First-principles data

At the r²SCAN+U+rVV10 level, AgFe₂I₂Br₆ (P-1, No. 2) shows a m_h* along [10−1] of 0.14 m0, a hole effective mass along a direction 8° from [1−10] of 20 m0 and a hole effective mass along a direction 11° from [111] of 25 m0.